Computed values

r²SCAN+rVV10 predicts that Mg2CuSe6 (Pnnm, no. 58) (remark: the magnetic order is undecided) has a net magnetization of 0.05 μB/atom.
r²SCAN+rVV10 predicts that LuZnPO (R-3m) has a net magnetization of 0.00 μB/atom.
GGA-PBEsol gives V2TiC3 (P-3m1, no. 164) a net magnetization of 0.00 μB/atom.
r²SCAN predicts that tetragonal CrB (I4_1/amd, no. 141) (remark: the magnetic order is undecided) has a net magnetization of 0.00 μB/atom.
r²SCAN predicts that FeCoSi2 (P21) has a net magnetization of 0.26 μB/atom.
HSE06+D3 predicts that Cd2AsI (Pmma, no. 51) has a net magnetization of 0.00 μB/atom.
r²SCAN predicts that Mo6TiS8 (P1, no. 1) has a net magnetization of 0.00 μB/atom.
r²SCAN gives Sr3Ti2SiB6O18 (P-1, no. 2) a net magnetization of 0.00 μB/atom.
r²SCAN gives AlLi2C (R3m, no. 160) a net magnetization of 0.00 μB/atom.
r²SCAN predicts that Cs2Au5In8 (P-3m1) has a net magnetization of 0.00 μB/atom.
GGA-PBEsol gives Al9GaNi6Tb2 (P6/mmm, no. 191) (remark: 4f moments left out) a net magnetization of 0.00 μB/atom.
GGA-PBEsol gives Ag4PtSr (P-6m2, no. 187) a net magnetization of 0.00 μB/atom.
r²SCAN gives Ru4Sc3Th (R-3m, no. 166) a net magnetization of 0.00 μB/atom.
HSE predicts that Cu2NaSiS2F3 (P-4, no. 81) has a net magnetization of 0.00 μB/atom.
HSEsol predicts that HfSi (F-43m, no. 216) has a net magnetization of 0.00 μB/atom.
r²SCAN predicts that GaZn3Mg6 (P6_3mc, no. 186) has a net magnetization of 0.00 μB/atom.
r²SCAN+U gives Fe2TeO6 (P4_2/mnm, no. 136) a net magnetization of 0.00 μB/atom.
r²SCAN predicts that TiZr2N4 (Fd-3m, no. 227) has a net magnetization of 0.00 μB/atom.
r²SCAN+U+rVV10 predicts that Mn2PbTlSeBr5 (P2_1/m, no. 11) has a net magnetization of 0.00 μB/atom.
r²SCAN+rVV10 gives PbMg2As2 (Pnma, no. 62) a net magnetization of 0.00 μB/atom.
r²SCAN+rVV10 predicts that NiTa2S6 (P-3m1, no. 164) (remark: the magnetic order is undecided) has a net magnetization of 0.14 μB/atom.
r²SCAN gives Be12SiB6 (Cm, no. 8) a net magnetization of 0.00 μB/atom.
r²SCAN gives IrReB4 (Pmma, no. 51) a net magnetization of 0.00 μB/atom.
HSE gives GaPtNb (F-43m, no. 216) a net magnetization of 0.00 μB/atom.